Ca2YPt4Ge3 (space group P-4m2); r2SCAN; resistivity times mean free path along worst axis: 29.7 ×10⁻¹⁶ Ω m²
monoclinic TlAg₃Br₂Cl₆ (space group C2/m, no. 12); r2SCAN+rVV10; energy of formation: -0.64 eV/atom
Ba2TaN3 (space group Cmcm); r2SCAN; electron density of states mass: 0.69 m_e; effective density of conduction states at 300 K: 1.5e+19 per cm³; distance to the next conduction band: 0.26 eV; hole mass: 3.9 m_e; hole density of states mass: 7.9 m_e; effective density of valence states at 300 K: 5.6e+20 per cm³
orthorhombic KCe₂Br₇ (space group Cmmm, no. 65); r2SCAN+U; energy above hull: 70 meV/atom; density: 3.67 g/cm³
Hg3NpSe2Cl6 (space group C2/m); HSE06; computed band gap: 2.75 eV
orthorhombic Ba₃Pt₃Ga₈ (space group Immm, no. 71); r2SCAN; bulk modulus: 58 GPa
monoclinic C₆H₁₀N₈S₂ (space group C2/c, no. 15); r2SCAN+rVV10; electron density of states mass: 6.4 m_e; effective density of conduction states at 300 K: 4.1e+20 per cm³; distance to the next conduction band: 0.00 eV; hole mass: 3.6 m_e; hole density of states mass: 7.9 m_e; effective density of valence states at 300 K: 5.5e+20 per cm³
Y3IrPdAl2Sn2 (space group Amm2); r2SCAN; mean Bader charge (Y): 1.64 e; mean Bader charge (Ir): -3.20 e; mean Bader charge (Pd): -1.05 e; mean Bader charge (Al): 1.35 e; mean Bader charge (Sn): -1.69 e